Simulation summary

crystal & functional & remark & ε(0) \\
\hline
amorphous Ge38Se62 & r2SCAN meta-GGA & a learned potential made the glass & 11.6 \\
non-crystalline 85HfO2-15TiO2 (mol%) & r2SCAN meta-GGA & a learned potential made the glass & 20.2 \\
non-crystalline 72.6SiO2-15.3B2O3-12.1Al2O3 (mol%) & r2SCAN meta-GGA & a learned potential made the glass & 4.41 \\
non-crystalline Ge33Sb30Se37 & r2SCAN meta-GGA & a learned potential made the glass & 27.4 \\
non-crystalline 27.7Ta2O5-26.2Y2O3-46.2HfO2 (mol%) & r2SCAN meta-GGA & a learned potential made the glass & 17.6 \\
amorphous SiMgOxNy (Si:Mg = 87:13, O:N = 73:27) & r2SCAN meta-GGA & a learned potential made the glass & 6.04 \\
amorphous Si77Y23 oxide & r2SCAN meta-GGA & a learned potential made the glass & 6.41 \\
non-crystalline Si0.61B0.34Al0.05O1.358N0.298 & r2SCAN meta-GGA & a learned potential made the glass & 4.15 \\
non-crystalline 47ZrO2-31TiO2-11HfO2-11MgO (mol%) & r2SCAN meta-GGA & a learned potential made the glass & 24.0 \\
amorphous Ca40Si38Al22 oxynitride with 33% N & r2SCAN meta-GGA & a learned potential made the glass & 10.8 \\
non-crystalline 85.1TiO2-14.9La2O3 (mol%) & r2SCAN meta-GGA & a learned potential made the glass & 26.2 \\
non-crystalline 86.4ZnO·13.6In2O3 & r2SCAN meta-GGA & a learned potential made the glass & 13.6 \\
non-crystalline 61SiO2-18.8Al2O3-11Li2O-9.1BaO (mol%) & r2SCAN meta-GGA & a learned potential made the glass & 6.89 \\
non-crystalline 76La2O3-24Al2O3 (mol%) & r2SCAN meta-GGA & a learned potential made the glass & 23.4 \\
non-crystalline 29Al2O3-55.1HfO2-15.9Y2O3 (mol%) & r2SCAN meta-GGA & a learned potential made the glass & 16.0 \\
non-crystalline 49.3La2O3-28.4SiO2-22.4ZrO2 (mol%) & r2SCAN meta-GGA & a learned potential made the glass & 20.2 \\
non-crystalline 53SiO2-30CaO-17SrO (mol%) & r2SCAN meta-GGA & a learned potential made the glass & 8.31 \\
non-crystalline Si0.82Mg0.18O1.439N0.254 & r2SCAN meta-GGA & a learned potential made the glass & 5.47 \\
non-crystalline 70ZnO-23SiO2-7HfO2 (mol%) & r2SCAN meta-GGA & a learned potential made the glass & 10.4 \\
non-crystalline Ge22Ga12Sb12Se54 & r2SCAN meta-GGA & a learned potential made the glass & 18.4 \\
amorphous Sn80Zr14Zn6 oxide & r2SCAN meta-GGA & a learned potential made the glass & 14.9 \\
amorphous Ti62Ge33Zr5 oxide & r2SCAN meta-GGA & a learned potential made the glass & 16.2 \\
non-crystalline Si12Se46S42 & r2SCAN meta-GGA & a learned potential made the glass & 5.76 \\
amorphous Sn47In44W9 oxide & r2SCAN meta-GGA & a learned potential made the glass & 15.4 \\